Compound & Case & Functional & Remark & Pseudocubic lattice parameter, shortest axis [angstrom] & Intermediate pseudo-cubic cell parameter [angstrom] & Long-axis lattice parameter of the pseudocubic cell [angstrom] \\
\hline
tetragonal Hf$_{0.5}$Zr$_{0.5}$O$_2$ (P42/nmc) & clamped to the polar phase's (001) plane at 0% biaxial strain, in its own lowest orientation, one quasi-random Hf16Zr16O64 cell & r2SCAN+rVV10 & not checked against measurements & 5.040 & 5.063 & 5.250 \\
La-doped monoclinic Hf$_{0.75}$Zr$_{0.25}$O$_2$ (P21/c) with La on 6.25% of cation sites and charge-compensating vacancies on 1.56% of O sites & stress-free, one quasi-random Hf23Zr7La2O63 cell & DFT-LDA & not checked against measurements & 5.078 & 5.191 & 5.228 \\
tetragonal Hf$_{0.5}$Zr$_{0.5}$O$_2$:Ge (P42/nmc, Ge at 3.12% of cations) & stress-free, one quasi-random Zr16Hf15GeO64 cell & DFT-LDA & not checked against measurements & 5.015 & 5.019 & 5.092 \\
Gd-doped monoclinic HfO$_2$ (P21/c) with Gd on 6.25% of cation sites and charge-compensating vacancies on 1.56% of O sites & stress-free, one quasi-random Hf30Gd2O63 cell & HSE06 hybrid DFT & not checked against measurements & 5.166 & 5.188 & 5.331 \\
P21/c-phase HfO$_2$ with 6.25% of cation sites La, 6.25% of cation sites Sc and 3.12% of O sites vacant to compensate charge & stress-free, one quasi-random Hf28La2Sc2O62 cell & r2SCAN+rVV10 & not checked against measurements & 5.124 & 5.198 & 5.268 \\
tetragonal Hf$_{0.5}$Zr$_{0.5}$O$_2$:Ge (P42/nmc, Ge at 6.25% of cations) & clamped to the polar phase's (001) plane at 0% biaxial strain, in its own lowest orientation, one quasi-random Hf15Zr15Ge2O64 cell & r2SCAN meta-GGA & not checked against measurements; the tetragonal cell is distorted, and is tetragonal only on average & 5.028 & 5.075 & 5.302 \\
Ce-substituted Pbca HfO$_2$ (antipolar orthorhombic), Ce/(all cations) = 9.38% & stress-free, one quasi-random Hf29Ce3O64 cell & r2SCAN+rVV10 & - & 5.038 & 5.092 & 5.247 \\
Gd-doped monoclinic HfO$_2$ (P21/c) with Gd on 6.25% of cation sites and charge-compensating vacancies on 1.56% of O sites & clamped to the polar phase's (001) plane at 0% biaxial strain, in its own lowest orientation, one quasi-random Hf30Gd2O63 cell & r2SCAN meta-GGA & not checked against measurements & 5.049 & 5.267 & 5.311 \\
Ba-doped orthorhombic Pbcn HfO$_2$ with 3.12% of cation sites doped and charge-compensating O vacancies on 1.56% of O sites & clamped to the polar phase's (001) plane at 0% biaxial strain, in its own lowest orientation, one quasi-random Hf31BaO63 cell & r2SCAN+rVV10 & not checked against measurements & 5.019 & 5.253 & 5.607 \\
Zn-doped monoclinic Hf$_{0.5}$Zr$_{0.5}$O$_2$ (P21/c) with Zn on 3.12% of cation sites and charge-compensating vacancies on 1.56% of O sites & clamped to the polar phase's (001) plane at +2% biaxial strain, in its own lowest orientation, one quasi-random Zr16Hf15ZnO63 cell & DFT-LDA & not checked against measurements & 5.091 & 5.095 & 5.294 \\
monoclinic (P21/c) HfO2 with Sc on 6.25% of the cation sites and compensating vacancies on 1.56% of the O sites & clamped to the polar phase's (001) plane at 0% biaxial strain, in its own lowest orientation, one quasi-random Hf30Sc2O63 cell & DFT (PBEsol) & not checked against measurements & 5.017 & 5.221 & 5.262 \\
antipolar orthorhombic Pbca Hf$_{0.5}$Zr$_{0.5}$O$_2$ with a samarium cation fraction of 18.8% and a compensating oxygen-vacancy concentration of 4.69% of O sites & stress-free, one quasi-random Hf13Zr13Sm6O61 cell & r2SCAN+rVV10 & not checked against measurements; the antipolar phase is strongly distorted & 5.121 & 5.164 & 5.248 \\
Ga,Sc-codoped t-Hf$_{0.5}$Zr$_{0.5}$O$_2$ (P42/nmc) with 6.25% Ga and 6.25% Sc on the cation sublattice and 3.12% of O sites vacant for charge compensation & stress-free, one quasi-random Hf14Zr14Ga2Sc2O62 cell & DFT (PBEsol) & not checked against measurements & 5.059 & 5.073 & 5.076 \\
Al,Sc-codoped t-ZrO$_2$ (P42/nmc) with 3.12% Al and 3.12% Sc on the cation sublattice and 1.56% of O sites vacant for charge compensation & stress-free, one quasi-random Zr30AlScO63 cell & HSE06 hybrid DFT & not checked against measurements & 5.067 & 5.067 & 5.177 \\
antipolar orthorhombic (Pbca) ZrO2 with La on 6.25% of the cation sites and Ta on 6.25% of the cation sites & stress-free, one quasi-random Zr28La2Ta2O64 cell & DFT (PBEsol) & not checked against measurements & 5.058 & 5.103 & 5.262 \\
HfO$_2$:Zr (P21/c monoclinic, Zr on 25% of cation sites) with the dopants filling neighbouring cation layers in turn, the layers normal to the b axis of the polar phase & stress-free, Hf24Zr8O64 cell & r2SCAN meta-GGA & - & 5.124 & 5.192 & 5.303 \\
lanthanum-doped tetragonal Hf$_{0.5}$Zr$_{0.5}$O$_2$ (P42/nmc), 6.25% of cation sites, with O vacancies on 1.56% (compensating) plus 3.12% (uncompensated) of O sites & stress-free, one quasi-random Hf15Zr15La2O61 cell & r2SCAN meta-GGA & not checked against measurements; the tetragonal cell is distorted, and is tetragonal only on average & 5.117 & 5.124 & 5.214 \\
P42/nmc-phase ZrO$_2$ whose cation sites are 12.5% Lu and whose O sites are 3.12% vacant, the vacancies compensating the dopant & stress-free, one quasi-random Zr28Lu4O62 cell & r2SCAN meta-GGA & not checked against measurements & 5.119 & 5.122 & 5.173 \\
tetragonal HfO$_2$ (P42/nmc) whose O sites are 4.69% vacant, uncompensated & stress-free, Hf32O61 cell & HSE06 hybrid DFT & not checked against measurements & 5.048 & 5.050 & 5.178 \\
tetragonal (P42/nmc) ZrO2 with Ce on 6.25% of the cation sites & clamped to the polar phase's (111) plane at 0% biaxial strain, in its own lowest orientation, one quasi-random Zr30Ce2O64 cell & DFT (PBEsol) & not checked against measurements & 5.090 & 5.095 & 5.207 \\
antipolar orthorhombic Pbca ZrO$_2$ with a calcium cation fraction of 3.12% and a compensating oxygen-vacancy concentration of 1.56% of O sites & clamped to the polar phase's (001) plane at 0% biaxial strain, in its own lowest orientation, one quasi-random Zr31CaO63 cell & DFT (PBEsol) & not checked against measurements & 5.055 & 5.081 & 5.259 \\
Pca2₁ Hf$_{0.5}$Zr$_{0.5}$O$_2$ with 6.25% Ti on the cation sites & clamped to the polar phase's (001) plane at 0% biaxial strain, in its own lowest orientation, one quasi-random Hf15Zr15Ti2O64 cell & DFT (PBEsol) & not checked against measurements & 5.014 & 5.042 & 5.234 \\
P42/nmc-phase Hf$_{0.5}$Zr$_{0.5}$O$_2$ whose cation sites are 6.25% Al and whose O sites are 1.56% vacant, the vacancies compensating the dopant & clamped to the polar phase's (001) plane at 0% biaxial strain, in its own lowest orientation, one quasi-random Hf15Zr15Al2O63 cell & r2SCAN+rVV10 & not checked against measurements; the tetragonal cell is distorted, and is tetragonal only on average; the atoms moved further after the cell was relaxed, which leaves some stress & 5.019 & 5.056 & 5.240 \\
3.12 cat.% Si-doped tetragonal ZrO$_2$ (P42/nmc) with 1.56% uncompensated O vacancies per O site & stress-free, one quasi-random Zr31SiO63 cell & DFT-LDA & not checked against measurements & 5.030 & 5.035 & 5.061 \\
antipolar orthorhombic (Pbca) Hf0.5Zr0.5O2 with V on 12.5% of the cation sites and N on 6.25% of the anion sites & stress-free, one quasi-random Hf14Zr14V4O60N4 cell & DFT (PBEsol) & not checked against measurements & 4.965 & 5.035 & 5.193 \\
polar orthorhombic (Pca21) HfO$_2$ with Mg on 3.12% of the cation sites and compensating vacancies on 1.56% of the O sites & clamped to the polar phase's (001) plane at -3% biaxial strain, in its own lowest orientation, one quasi-random Hf31MgO63 cell & r2SCAN meta-GGA & not checked against measurements & 4.877 & 5.082 & 5.297 \\
antipolar o-phase of ZrO$_2$ with space group P 2_1/b 2_1/c 2_1/a (Pbca) & clamped to the polar phase's (111) plane at -1% biaxial strain, in its own lowest orientation & r2SCAN+rVV10 & not checked against measurements & 5.023 & 5.066 & 5.243 \\
6.25 cat.% Si-doped tetragonal HfO$_2$ (P42/nmc) with 3.12% uncompensated O vacancies per O site & stress-free, one quasi-random Hf30Si2O62 cell & r2SCAN meta-GGA & not checked against measurements & 5.024 & 5.046 & 5.199 \\
lutetium and tantalum co-doped HfO$_2$, monoclinic P21/c polymorph, 12.5% and 12.5% of cation sites respectively & stress-free, one quasi-random Hf24Lu4Ta4O64 cell & HSE06 hybrid DFT & not checked against measurements & 5.132 & 5.183 & 5.307 \\
Sb-doped monoclinic HfO$_2$ (P21/c) with Sb on 18.8% of cation sites and charge-compensating vacancies on 4.69% of O sites & stress-free, one quasi-random Hf26Sb6O61 cell & DFT-LDA & not checked against measurements & 5.117 & 5.133 & 5.324 \\
tetragonal (P42/nmc) HfO2 with Ga on 18.8% of the cation sites and compensating vacancies on 4.69% of the O sites & stress-free, one quasi-random Hf26Ga6O61 cell & r2SCAN meta-GGA & not checked against measurements; the tetragonal cell is distorted, and is tetragonal only on average & 5.040 & 5.071 & 5.163 \\
tetragonal (P42/nmc) Hf0.5Zr0.5O2 with Al on 12.5% of the cation sites and compensating vacancies on 3.12% of the O sites & clamped to the polar phase's (111) plane at +2% biaxial strain, in its own lowest orientation, one quasi-random Hf14Zr14Al4O62 cell & DFT (PBEsol) & not checked against measurements; the tetragonal cell is distorted, and is tetragonal only on average & 5.051 & 5.065 & 5.201 \\